Computed values

Si4GeC3 (space group P-43m), +1% uniaxial strain along [111] by PBE (remark: doubtful) → electronic density of states near the Fermi level (within about 0.2 eV) 0.107 states/eV per atom